ωB97X-D3(BJ) predicts that gaseous Co(CO)2(NO)(SMe2)⁻ (doublet, in loosely held pieces, anion of: dicarbonyl(dimethyl sulfide)(nitrosyl)cobalt) has a Hirshfeld partial charge on cobalt of -0.12 e and a Hirshfeld atomic spin population of cobalt of -0.77.

ωB97X-D3(BJ) gives gaseous CoCp(CO)(OH2)⁺ (doublet, cation of: aqua(carbonyl)(cyclopentadienyl)cobalt) a Hirshfeld partial charge on cobalt of 0.20 e, a sum of Hirshfeld atomic charges over the C5H5 ligand of 0.33 e, a total Hirshfeld charge of the carbon monoxide ligand of 0.16 e, a Hirshfeld charge on the aquo ligand of 0.31 e, a Hirshfeld atomic spin population of cobalt of 0.98 and a sum of Hirshfeld atomic spin populations over the Cp ligand of 0.00.

ωB97X-D3(BJ) gives gaseous Co(acac)(C2H4)⁻ (doublet, anion of: (acetylacetonato)(ethylene)cobalt) a Hirshfeld partial charge on cobalt of 0.02 e, a Hirshfeld fragment charge q(acac) of -0.49 e, a total Hirshfeld charge of the C2H4 fragment of -0.52 e, a Hirshfeld atomic spin population of cobalt of 1.19, a Hirshfeld spin population on the acetylacetonato ligand of 0.01 and a Hirshfeld spin population of the ethene ligand of -0.21.

ωB97X-D3(BJ) predicts that gaseous CoCp(C4H6)⁺ (doublet, cation of: (butadiene)(cyclopentadienyl)cobalt) has a Hirshfeld partial charge on cobalt of 0.22 e, a sum of Hirshfeld atomic charges over the C5H5 ligand of 0.34 e, a Hirshfeld charge on the butadiene ligand of 0.44 e, a Hirshfeld atomic spin population of cobalt of 0.95, a sum of Hirshfeld atomic spin populations over the Cp ligand of 0.01 and a Hirshfeld spin population on the butadiene ligand of 0.03.